Calculated properties

oxygen vacancy in amorphous In–Zn–O (In:Zn = 2:1), mean over sites
functional: r2SCAN + transition-state theory
remark: a learned potential made the glass; not checked against measurements
log10 rate constant (s⁻¹) at 100 °C for the lowest-barrier vacancy migration step, q = +2: 4.8
log10 rate constant (s⁻¹) at 250 °C for the lowest-barrier vacancy migration step, q = +2: 7.1

one H sitting in an O vacancy of amorphous In-Ge oxide having In:Ge = 5:1, mean over sites
functional: HSE06 (relaxed in HSE06) + transition-state theory with r2SCAN prefactors
remark: a learned potential made the glass; not checked against measurements; in r2SCAN it would probably ionise first at some sites
log10 of the rate in Hz at 100 °C for the lowest-barrier hop that takes H off a metal and into a hydroxyl, charge +1: -0.2
log10 of the rate in Hz at 250 °C for the lowest-barrier hop that takes H off a metal and into a hydroxyl, charge +1: 3.6
log10 of the rate in Hz at 400 °C for the lowest-barrier hop that takes H off a metal and into a hydroxyl, charge +1: 5.8

interstitial H in amorphous In-Ga oxide (In:Ga = 2:1), mean over sites
functional: r2SCAN + transition-state theory
remark: a learned potential made the glass; not checked against measurements; in r2SCAN it would probably ionise first at some sites; leaves out hops that are too fast for the theory, which lowers the mean
log10 rate constant (s⁻¹) at 400 °C for M–H → M′–H transfer over the lowest barrier, q = -1: 7.1

one F atom replacing one O atom in amorphous In-Ga oxide (In:Ga atomic ratio 1:2), mean over sites
functional: r2SCAN + transition-state theory
remark: a learned potential made the glass; not checked against measurements; a lower hop is often missed; one hop doesn't show how mobile it is
log10 Γ for the lowest-barrier hop of F to another site, Γ in s⁻¹, q = +1, 100 °C: -10.4
log10 Γ for the lowest-barrier hop of F to another site, Γ in s⁻¹, q = +1, 250 °C: -3.6
log10 Γ for the lowest-barrier hop of F to another site, Γ in s⁻¹, q = +1, 400 °C: 0.1

one H sitting in an O vacancy of amorphous Ga-Sn oxide having Ga:Sn = 1:1, mean over sites
functional: HSE06 (relaxed in HSE06) + transition-state theory with r2SCAN prefactors
remark: a learned potential made the glass; not checked against measurements
log10 of the rate in Hz at 100 °C for the lowest-barrier hop that takes H off a metal and into a hydroxyl, charge +1: -0.9
log10 of the rate in Hz at 250 °C for the lowest-barrier hop that takes H off a metal and into a hydroxyl, charge +1: 2.9
log10 of the rate in Hz at 400 °C for the lowest-barrier hop that takes H off a metal and into a hydroxyl, charge +1: 5.2

one Cl atom replacing one O atom in amorphous In-Ga oxide (In:Ga atomic ratio 3:1), mean over sites
functional: r2SCAN + transition-state theory
remark: a learned potential made the glass; not checked against measurements; a lower hop is often missed; one hop doesn't show how mobile it is
log10 Γ for the lowest-barrier hop of Cl to another site, Γ in s⁻¹, q = +1, 100 °C: -4.7
log10 Γ for the lowest-barrier hop of Cl to another site, Γ in s⁻¹, q = +1, 250 °C: 0.3
log10 Γ for the lowest-barrier hop of Cl to another site, Γ in s⁻¹, q = +1, 400 °C: 3.1

interstitial N2 molecule in a-InZnO with In:Zn = 1:5, mean over sites beside voids
functional: DD-PBE0 + transition-state theory with r2SCAN prefactors
remark: a learned potential made the glass; not checked against measurements; a lower hop is often missed; one hop doesn't show how mobile it is
common logarithm of the N2 jump rate over the lowest barrier, per second, 100 °C, charge state 0: -7.9
common logarithm of the N2 jump rate over the lowest barrier, per second, 250 °C, charge state 0: -1.8
common logarithm of the N2 jump rate over the lowest barrier, per second, 400 °C, charge state 0: 1.5

one F atom replacing one O atom in amorphous Ga-Zn oxide (Ga:Zn atomic ratio 2:1), mean over sites
functional: HISS + transition-state theory with r2SCAN prefactors
remark: a learned potential made the glass; not checked against measurements; a lower hop is often missed; one hop doesn't show how mobile it is
log10 Γ for the lowest-barrier hop of F to another site, Γ in s⁻¹, q = +1, 100 °C: -9.7
log10 Γ for the lowest-barrier hop of F to another site, Γ in s⁻¹, q = +1, 250 °C: -3.2
log10 Γ for the lowest-barrier hop of F to another site, Γ in s⁻¹, q = +1, 400 °C: 0.4